First-principles data

AuCuHgSiS4 (I-4) | HSE | calculated band gap: 1.2 eV